Computed values

underdense amorphous InGaZnO$_4$ of density 4.75 g/cm³, O atom (bonded to 2 In and 2 Zn at 1.99 to 2.18 Å), sample 7, generated by quenching, no defect introduced by HSE06 on r²SCAN geometries (remark: such values missed their lab check; a learned potential made the glass) → quadrupole coupling C_Q of ¹⁷O 2.69 MHz
amorphous In-Ga-Zn oxide (In:Ga:Zn = 5:1:3), O atom (bonded to 2 In and 1 Ga; 2.85 Å from the defect) at an O vacancy (charge +2; the missing O was bonded to 2 In and 1 Zn; nearest metals Zn at 2.2 Å, In at 2.3 Å, In at 2.7 Å, Zn at 3.2 Å and In at 3.3 Å) by DFT (r2SCAN) (remark: such values missed their lab check; a learned potential made the glass) → quadrupole coupling C_Q of ¹⁷O 5.03 MHz, field-gradient asymmetry η 0.77